Calculated properties

When orthorhombic Bi<sub>3</sub>Eu<sub>2</sub>SrNa<sub>3</sub> (Amm2, orthorhombic) is calculated with r²SCAN+rVV10, the VB1–VB2 splitting in the spin channel of the VBM is 0.00 eV.
We ran r²SCAN+U on cubic ZrNiF<sub>6</sub> (Fm-3m, cubic) and found that its VB1–VB2 splitting in the spin channel of the VBM is 0.00 eV.
When Cs2CdMnCl6 (Fm-3m) is calculated with r²SCAN+U+rVV10, the VB1–VB2 splitting in the spin channel of the VBM is 0.49 eV.
We ran r²SCAN+U+rVV10 on trigonal Mn<sub>2</sub>K<sub>3</sub>GeCl<sub>9</sub> (P-3m1, trigonal) and found that its VB1–VB2 splitting in the spin channel of the VBM is 1.02 eV.
When monoclinic CuSbBO<sub>5</sub> (C2/c, monoclinic) is calculated with r²SCAN, the VB1–VB2 splitting in the spin channel of the VBM is 0.14 eV.
When tetragonal Mn<sub>4</sub>CsCl<sub>9</sub> (I4<sub>1</sub>/a, tetragonal) is calculated with r²SCAN+U+rVV10, the VB1–VB2 splitting in the spin channel of the VBM is 0.00 eV.
When tetragonal VCeSrO<sub>4</sub> (I4mm, tetragonal) is calculated with r²SCAN+U, the VB1–VB2 splitting in the spin channel of the VBM is 0.24 eV.
When monoclinic Fe<sub>2</sub>SbCl<sub>8</sub> (C2/m, monoclinic) is calculated with r²SCAN+U+rVV10, the VB1–VB2 splitting in the spin channel of the VBM is 0.52 eV.
We ran r²SCAN on trigonal MnZn<sub>4</sub>Se<sub>5</sub> (P3m1, trigonal) and found that its VB1–VB2 splitting in the spin channel of the VBM is 0.11 eV.
We ran r²SCAN+rVV10 on triclinic NaEu(C<sub>2</sub>O<sub>4</sub>)(SO<sub>3</sub>)·3H<sub>2</sub>O (P-1, triclinic) and found that its VB1–VB2 splitting in the spin channel of the VBM is 0.17 eV and its energy separation between the spin-up and spin-down valence-band maxima is 0.14 eV.
When monoclinic Pu<sub>2</sub>CeRb<sub>3</sub>S<sub>6</sub> (C2/m, monoclinic) is calculated with r²SCAN+rVV10, the VB1–VB2 splitting in the spin channel of the VBM is 0.48 eV and the energy separation between the spin-up and spin-down valence-band maxima is 2.17 eV.
We ran r²SCAN on trigonal Ru<sub>2</sub>CaO<sub>6</sub> (P-31m, trigonal) and found that its VB1–VB2 splitting in the spin channel of the VBM is 0.00 eV.
When orthorhombic HgBaCsF<sub>6</sub> (Imma, orthorhombic) is calculated with r²SCAN, the VB1–VB2 splitting in the spin channel of the VBM is 0.01 eV.
We ran r²SCAN on orthorhombic OsSrK<sub>2</sub>O<sub>5</sub> (Immm, orthorhombic) and found that its VB1–VB2 splitting in the spin channel of the VBM is 0.00 eV.
When orthorhombic ZrCrCuS<sub>4</sub> (Imma, orthorhombic) is calculated with r²SCAN, the VB1–VB2 splitting in the spin channel of the VBM is 0.00 eV.
We ran r²SCAN+U on hexagonal TiFe<sub>2</sub>Ba<sub>3</sub>O<sub>9</sub> (P6<sub>3</sub>mc, hexagonal) and found that its VB1–VB2 splitting in the spin channel of the VBM is 0.05 eV.
We ran r²SCAN+U on tetragonal MoInBa<sub>2</sub>O<sub>6</sub> (I4/mmm, tetragonal) and found that its VB1–VB2 splitting in the spin channel of the VBM is 1.45 eV.
When triclinic FeNa<sub>2</sub>O<sub>3</sub> (P-1, triclinic) is calculated with r²SCAN+U, the VB1–VB2 splitting in the spin channel of the VBM is 0.25 eV.
We ran r²SCAN+U on Mn3O2(BO3) (P2/m) and found that its VB1–VB2 splitting in the spin channel of the VBM is 0.00 eV.
We ran r²SCAN+rVV10 on triclinic RuPbAg<sub>2</sub>Cl<sub>8</sub> (P-1, triclinic) and found that its VB1–VB2 splitting in the spin channel of the VBM is 0.05 eV.
When Na3CoCr3O8 (R-3m) is calculated with r²SCAN+U, the VB1–VB2 splitting in the spin channel of the VBM is 0.05 eV.
When tetragonal InNiIO<sub>6</sub> (P4<sub>2</sub>nm, tetragonal) is calculated with r²SCAN, the VB1–VB2 splitting in the spin channel of the VBM is 0.00 eV.
We ran r²SCAN+rVV10 on orthorhombic ZnCeRbSe<sub>3</sub> (Cmcm, orthorhombic) and found that its VB1–VB2 splitting in the spin channel of the VBM is 0.00 eV and its energy separation between the spin-up and spin-down valence-band maxima is 1.53 eV.
We ran r²SCAN+rVV10 on orthorhombic PuAuRbS<sub>3</sub> (Cmcm, orthorhombic) and found that its VB1–VB2 splitting in the spin channel of the VBM is 0.26 eV.